Q: What does PBEsol give for an aluminum-for-zinc substitution (AlZn) (site 2 of 5) in Zn5Cd2Te7 (#1) (substituted fraction x = 1/10) (remark: doubtful)?
A: The substitution energy E_sub is 1.05 eV.

Q: What does r2SCAN+D3(BJ) give for a silicon-for-gallium substitution (SiGa) in Al2GaBAs4 (#160) (substituted fraction x = 1/4) (remark: doubtful: it includes the strain energy of another functional's geometry)?
A: The substitution energy E_sub is 1.44 eV.

Q: What does SG4 give for a tellurium-for-phosphorus substitution (TeP) (site 3 of 4) in AlIn5P4As2 (#6) (substituted fraction x = 1/16) (remark: doubtful: it includes the strain energy of another functional's geometry)?
A: The substitution energy E_sub is 0.58 eV.

Task: estimate the PBEsol result for a gallium-for-mercury substitution (GaHg) in HgCd3S2Se2 (#160) (substituted fraction x = 1/4) (remark: doubtful).
Answer: substitution energy E_sub -0.45 eV

Task: estimate the HSE06+D3(BJ) result for a lead-for-antimony substitution (PbSb) in tetradymite-type Sb2SeTe2 (#166) (substituted fraction x = 1/14) (remark: doubtful: it includes the strain energy of another functional's geometry).
Answer: substitution energy E_sub -0.17 eV

Q: What does PBEsol give for a silver-for-yttrium substitution (AgY) in YSi2 (#191) (substituted fraction x = 1/8)?
A: The substitution energy E_sub is 3.66 eV.

Task: estimate the SevenNet-0 (machine-learned potential) result for Pb substituting for Co (12-fold site) in Co2Al5 (P63/mmc) (1 in 8).
Answer: substitution energy E_sub 3.44 eV

Task: estimate the SevenNet-l3i5 (machine-learned potential) result for a europium-for-strontium substitution (EuSr) (14-fold site) in Bi3Sr5 (#193) (substituted fraction x = 1/20).
Answer: substitution energy E_sub -0.02 eV

Q: What does optB88-vdW give for a lead-for-aluminum substitution (PbAl) in B2 AlCo (#221) (substituted fraction x = 1/16) (remark: doubtful: it includes the strain energy of another functional's geometry)?
A: The substitution energy E_sub is 4.63 eV.

Task: estimate the PBEsol result for S substituting for Se in Li4SeO5 (C2/c) (1 in 4).
Answer: substitution energy E_sub -1.64 eV

Q: What does rVV10 give for an indium-for-molybdenum substitution (InMo) (next to 1 S, 2 Se and 3 Te) in Mo3S2SeTe3 (#8) (substituted fraction x = 1/15)?
A: The substitution energy E_sub is 3.39 eV.

Q: What does SevenNet-0+D3(BJ) (machine-learned potential) give for an oxygen-for-sulfur substitution (OS) in Zn4S2SeTe (#115) (substituted fraction x = 1/8)?
A: The substitution energy E_sub is -0.28 eV.

Q: What does PET-OMAD-S (machine-learned potential) give for P substituting for Ge (site 3 of 3) in Ge5Si3 (P-4m2) (1 in 20)?
A: The substitution energy E_sub is 0.35 eV.

Q: What does PBEsol give for Ba substituting for Rb in RbICl (P-1) (1 in 10)?
A: The substitution energy E_sub is -1.77 eV.

Q: What does PET-OMat-S (machine-learned potential) give for Bi substituting for Zn in Tl2ZnSnSe4 (I-42m) (1 in 4)?
A: The substitution energy E_sub is 1.29 eV.

Task: estimate the r2SCAN+D3(BJ) result for an antimony-for-tellurium substitution (SbTe) (next to 3 Ta) in TaHf2S4Te2 (#156) (substituted fraction x = 1/8) (remark: doubtful).
Answer: substitution energy E_sub 0.84 eV

Task: estimate the r2SCAN+D3(BJ) result for a chlorine-for-fluorine substitution (ClF) (next to 1 Au) in AuCuF5 (#15) (substituted fraction x = 1/20).
Answer: substitution energy E_sub 1.13 eV

Q: What does r2SCAN+SOC give for Zr substituting for Sr in Sr4YSe5 (I4/m) (1 in 16) (remark: doubtful: it includes the strain energy of another functional's geometry)?
A: The substitution energy E_sub is 2.85 eV.

Task: estimate the r2SCAN+D3(BJ) result for Ga substituting for Sn in Ba3Rh4Sn4 (I-42m) (1 in 12).
Answer: substitution energy E_sub 0.32 eV

Q: What does SevenNet-0+D3(BJ) (machine-learned potential) give for a lead-for-antimony substitution (PbSb) (site 2 of 4) in Bi2Sb4Te9 (#156) (substituted fraction x = 1/12)?
A: The substitution energy E_sub is -0.30 eV.

Q: What does HSE06 give for a cadmium-for-indium substitution (CdIn) in In2Pt (#225) (substituted fraction x = 1/16)?
A: The substitution energy E_sub is 0.36 eV.

Q: What does HSE06 give for a zinc-for-aluminum substitution (ZnAl) (next to 8 Al, 2 Nb, 1 Ta and 1 W) in Al9WNbTa (#42) (substituted fraction x = 1/27)?
A: The substitution energy E_sub is -0.20 eV.

Task: estimate the HSE06 result for a bromine-for-oxygen substitution (BrO) (site 3 of 5) in K2MgH4Cr2O10 (#2) (substituted fraction x = 1/20) (remark: doubtful: it includes the strain energy of another functional's geometry).
Answer: substitution energy E_sub 1.69 eV

Q: What does r²SCAN give for a phosphorus-for-germanium substitution (PGe) (next to 2 Ge and 2 Si) in Sn2SiGe3 (#25) (substituted fraction x = 1/12) (remark: doubtful)?
A: The substitution energy E_sub is 0.52 eV.